Calculated properties

RhTi3 in Fm-3m by DFT-r2SCAN (remark: not the ground state; doubtful: the cells may be in different spin or electronic states, so their differences needn't come from the stated change) => volume per atom 15.7 Å³ per atom
As3Sn in Pmm2 by DFT-HSE06 => average DOS within approximately ±0.4 eV of the Fermi level 0.315 states/eV per atom
wurtzite GaAs in P63mc by PET-OMAD-S (machine-learned potential) => E_f -0.31 eV/atom [experiment: GaAs (zincblende, F-43m): formation enthalpy = -74 kJ/mol]
Tl6WO12 in R-3 by SCAN+rVV10 => E_f -1.13 eV/atom
F6ScY in Fm-3m by DFT-PBEsol => Voigt–Reuss–Hill shear modulus 35.38 GPa, Young's modulus E in the Hill approximation 93.34 GPa, C11 227.7 GPa, C12 15.19 GPa, C44 13.21 GPa
CdCu2S2Se2Si in Fmm2, at 0.5 GPa by DFT-r2SCAN => lowest optical phonon frequency at Γ (imaginary shown as negative) 50.34 1/cm
Ba2H2Se in I4/mmm, -0.5% biaxial strain parallel to (100) by DFT-PBEsol => volume per atom 23.0 Å³ per atom
rubidium hexafluoroiridate(V) in R-3m by DFT-PBEsol => incompressibility 15 GPa
AlBa2BiO6 in Fm-3m by B1WC => volume per atom 13.0 Å³ per atom
KSnS3 in P-1 by DFT-PBEsol => shear sound speed (polycrystalline) 1.643 km s⁻¹, Θ_D (elastic) 181.6 K
Ge4S2Se3Sn in R3m by DFT-PBEsol => lowest optical phonon frequency at Γ (imaginary shown as negative) 45.54 1/cm
BeCd4MgSe2Te4 in C2, uniaxially strained by -1% along [010] by DFT-r2SCAN => static k value 9.9